reaction Ru(C2H5)Cp(CO)2* → Ru(C2H5)Cp(CO)* + CO* on Ru(0001) precovered with 7.5 NH per nm², supercell area of 1.59 nm²; harmonic transition-state theory on RPBE//rev-vdW-DF2 (remark: the layer has a lower arrangement that the search missed; may be too fast, as any rise to the separated fragments isn't counted); log₁₀ of the reaction probability per gas-surface collision at 300 °C, without blocking by the layer -17.8
elementary step Mo(CH2CHCHCH2)3* → Mo(CH2CHCHCH2)2(CH2CHCHCH)* + H* on CH2CHCHCH2-covered Mo(110) with 1.7 preadsorbed CH2CHCHCH2 per nm², supercell area of 1.75 nm²; harmonic transition-state theory on optB88-vdW//rev-vdW-DF2 (remark: the same calculation in rev-vdW-DF2 missed its lab check on clean surfaces' barriers; any barrier to entering the layer is left out; may be too fast, as any rise to the separated fragments isn't counted); log₁₀ of the reaction probability per gas-surface collision at 300 °C, without blocking by the layer 0.0
reaction Pt(CH3)2(CO)2* → Pt(CH3)2(CO)* + CO* on Si-terminated PtSi(011) (axes b < a < c) precovered with 5.7 I per nm², supercell area of 1.58 nm²; harmonic transition-state theory on r2SCAN+rVV10//rev-vdW-DF2 (remark: the same calculation in rev-vdW-DF2 missed its lab check on clean surfaces' barriers; the barrier may be too high, as the path starts above the reactants' lowest state; no saddle was found on the path; may be too fast, as any rise to the separated fragments isn't counted); log₁₀ of the reaction probability per gas-surface collision at 300 °C, without blocking by the layer -6.8
decomposition of SiH2I2* to SiHI2* + H* over silicon-terminated Mo3Si(110) with preadsorbed oxygen (17.0 atoms/nm²), supercell area of 1.35 nm²; harmonic transition-state theory on r2SCAN+rVV10//rev-vdW-DF2 (remark: the same calculation in rev-vdW-DF2 missed its lab check on clean surfaces' barriers; the layer has a lower arrangement that the search missed; the barrier may be too high, as the path starts above the reactants' lowest state; the saddle has no imaginary mode on a rigid slab; the surface itself rearranges; counts from the reactant's rearranged layer; the top may be too high, as its layer is in a higher form than the reactant's; the search may have missed a lower arrangement of the layer; may include a further rebuilding of the surface; any barrier to entering the layer is left out; the saddle is mainly another motion than the bond's breaking); log₁₀ of the reaction probability per gas-surface collision at 300 °C, without blocking by the layer -2.5
reaction RhCp(CO)2* → RhCp(CO)* + CO* on Rh(211) precovered with 11.2 H per nm², supercell area of 1.78 nm²; harmonic transition-state theory on r2SCAN+rVV10//rev-vdW-DF2 (remark: the same calculation in rev-vdW-DF2 missed its lab check on clean surfaces' barriers; the slab's lower magnetic state isn't used; may be too fast, as any rise to the separated fragments isn't counted); log₁₀ of the reaction probability per gas-surface collision at 300 °C, without blocking by the layer 0.0
splitting of adsorbed SiCl4 into adsorbed SiCl3 and one chlorine adatom on Si-terminated NiSi2(111) with silicon predeposited at an areal density of 13.0 atoms/nm², supercell area of 1.15 nm²; harmonic transition-state theory on RPBE//rev-vdW-DF2 (remark: the saddle is mainly another motion than the bond's breaking); reactive sticking coefficient at 300 °C (log10) -13.4
SiH3Cl* → SiH2Cl* + H* on tetragonal MoSi2(112), Si-terminated, 9.7 CO nm⁻² precoverage, supercell area of 1.24 nm²; harmonic transition-state theory on RPBE//rev-vdW-DF2 (remark: the layer has a lower arrangement that the search missed; the surface itself rearranges; counts from the reactant's rearranged layer; the top may be too high, as its layer is in a higher form than the reactant's; may include a further rebuilding of the surface); log₁₀ of the reaction probability per gas-surface collision at 300 °C, without blocking by the layer -25.6
reaction CoCp(CO)2* → Co(CO)2* + (Cp)* on Co/Si-terminated CoSi(100) precovered with 14.1 Si per nm², supercell area of 1.56 nm²; harmonic transition-state theory on optB88-vdW//rev-vdW-DF2 (remark: the same calculation in rev-vdW-DF2 missed its lab check on clean surfaces' barriers; the barrier may be too high, as the path starts above the reactants' lowest state; the surface itself rearranges; DFT didn't follow the whole path; may be too fast, as any rise to the separated fragments isn't counted); reactive sticking coefficient at 300 °C (log10) 0.0
reaction AlH2(EtCp)* → AlH(EtCp)* + H* on Al-terminated NiAl(100); harmonic transition-state theory on rev-vdW-DF2 (remark: this method missed its lab check on barriers); reactive sticking coefficient at 300 °C (log10) 0.0
adsorbed CH3CH2OH → adsorbed CH3CHOH + adsorbed H on Ir(111) bearing 2.5 Me-amd ligands per nm², 1.61 nm² cell, Me-amd: N,N'-dimethylacetamidinate; harmonic transition-state theory on RPBE//rev-vdW-DF2 (remark: any barrier to entering the layer is left out); log₁₀ of the reaction probability per gas-surface collision at 300 °C, without blocking by the layer -14.9
reaction Ti(CH3)2Cp2* → Ti(CH2)(CH3)Cp2* + H* on Si-terminated C54-TiSi2(111) precovered with 5.5 I per nm², supercell area of 1.82 nm²; harmonic transition-state theory on rev-vdW-DF2 (remark: this method missed its lab check on clean surfaces' barriers; the layer rearranges into a higher form than its reference, and a lower one may exist; may be too fast, as any rise to the separated fragments isn't counted); log₁₀ of the reaction probability per gas-surface collision at 300 °C, without blocking by the layer -12.4
reaction Al(CH3)3* → Al(CH3)2* + CH3* on Al-terminated γ-TiAl(110) precovered with 17.5 Al per nm², supercell area of 1.37 nm²; harmonic transition-state theory on optB88-vdW//rev-vdW-DF2 (remark: the same calculation in rev-vdW-DF2 missed its lab check on clean surfaces' barriers); reactive sticking coefficient at 300 °C (log10) 0.0